Computed values

| Crystal | System | Functional | Remark | Interatomic distance between bonded Ru and O atoms [Å] | Minimum bond distance r_min(Ru–Ru) [Å] | Longest Ru–Ru bond length [Å] | Interatomic distance of the Ru-S bond (substrate to adsorbate) [Å] |
|---|---|---|---|---|---|---|---|
| (0001) face of ruthenium with 25% of its hcp hollows filled by oxygen in a 2×2 superstructure | surface Ru atom (bonded to O and 9 Ru, and to S of the adsorbate; 1.1 Å below the adsorbate-free surface's top heavy atom; one of 2 alike) beside intact adsorbed SF4, surface concentration Γ = 0.99 nm⁻² | r2SCAN+rVV10 | at best metastable, as a reacted form is lower; a bond of the surface opens | 2.02 | 2.62 | 2.81 | 2.35 |